| compound | symmetry | case | method | remark | surface energy per unit area [J/m2] | experimental value |
|---|---|---|---|---|---|---|
| Dy$_{3}$GaSn$_{4}$ | P$\bar{6}$, hexagonal | (10$\bar{1}$0) surface plane | r²SCAN | - | 0.66 | - |
| SrPb$_{4}$Te$_{5}$ | I4/m, tetragonal | (001) surface plane | r2SCAN+rVV10 | - | 0.34 | - |
| inverse perovskite Ti$_{3}$AlN | - | (100) surface plane | r²SCAN | - | 1.80 | - |
| Ir$_{5}$Al$_{3}$ | P4/mmm, tetragonal | (103) surface plane | r²SCAN | - | 2.13 | - |
| Al$_{9}$Sb$_{5}$Te$_{6}$ | Pmm2, orthorhombic | (010) surface plane | r2SCAN+rVV10 | - | 0.49 | - |
| MoOF$_{4}$ | P4/n, tetragonal | (120) surface plane | r²SCAN | - | 0.05 | - |
| SnONH | R3m, rhombohedral | (11$\bar{2}$0) surface plane | r2SCAN+rVV10 | - | 1.56 | - |
| LuAlO$_{3}$ | P6$_{3}$/mmc, hexagonal | (20$\bar{2}$1) surface plane | r²SCAN | may be polar | 1.31 | - |
| Y$_{2}$PtTe$_{2}$ | R$\bar{3}$m, rhombohedral | (0001) surface plane | r²SCAN | - | 0.04 | - |
| CuBe$_{2}$AlSe$_{4}$ | I$\bar{4}$, tetragonal | (103) surface plane | r²SCAN | - | 0.61 | - |
| KFeS$_{2}$ | Pbca, orthorhombic | (104) surface plane | r²SCAN | - | 0.57 | - |
| MgAl$_{3}$GeN$_{5}$ | Pmn2$_{1}$, orthorhombic | (120) surface plane | r²SCAN | - | 2.18 | - |
| CdTi$_{2}$O$_{5}$ | Cmcm, orthorhombic | (001) surface plane | r²SCAN | - | 0.97 | - |
| Tl$_{2}$Ag$_{2}$HgZn$_{3}$As$_{4}$Se$_{12}$ | P1, triclinic | (010) surface plane | r²SCAN | may be polar | 0.41 | - |
| Li$_{6}$BeO$_{4}$ | Pmmn, orthorhombic | (021) surface plane | r²SCAN | - | 0.67 | - |
| La$_{2}$MgBi | Fm$\bar{3}$m, cubic | (110) surface plane | r²SCAN | - | 0.52 | - |
| V2Mo2C3 | I4/mmm | (100) surface | r²SCAN | - | 1.71 | - |
| InAl3As4 | R3m | (11-20) surface | r2SCAN+rVV10 | - | 0.86 | - |
| irarsite (IrAsS) | P213 | (100) surface | r²SCAN | - | 1.49 | - |
| KAuO$_{2}$ | Pmmm, orthorhombic | (100) surface plane | r²SCAN | may be polar | 1.03 | - |
| ZrTe$_{2}$S | P2$_{1}$/m, monoclinic | (100) surface plane | r2SCAN+D4 | perhaps lowered by a distortion | 0.20 | - |
| 3C-SiC | - | (110) surface plane | r²SCAN | - | 3.19 | SiC (phase not stated): mean surface energy 2.8 J/m² (ceramic) |
| Cs$_{9}$Sc(BO$_{3}$)$_{4}$ | C2, monoclinic | (21$\bar{1}$) surface plane | r²SCAN | - | 0.19 | - |
| SiF | P$\bar{3}$m1, trigonal | (0001) surface plane | r2SCAN+rVV10 | - | 0.09 | - |
| SnSi$_{2}$N$_{2}$ | Cmc2$_{1}$, orthorhombic | (401) surface plane | r²SCAN | may be polar | 1.71 | - |
| Fe$_{2}$CoIr | Fm$\bar{3}$m, cubic | (331) surface plane | r²SCAN | - | 2.52 | - |
| 4H-Ge | - | (11$\bar{2}$2) surface plane | r²SCAN | may be polar | 1.19 | Ge (Fd-3m): surface energy 1.06 J/m² ({111} implied) |
| Ra2SiO4 | Pnma | (010) surface | r²SCAN | - | 0.77 | - |
| AgAuZn$_{2}$ | Fm$\bar{3}$m, cubic | (100) surface plane | r²SCAN | - | 1.00 | - |
| RbIrNbO6 | P2 | (100) surface | r²SCAN | - | 0.77 | - |
| Rb$_{3}$ReO$_{5}$ | P2$_{1}$/c, monoclinic | (210) surface plane | r²SCAN | perhaps lowered by a distortion | 0.28 | - |
| SrCu2Be | R-3m | (11-26) surface | r²SCAN | - | 1.02 | - |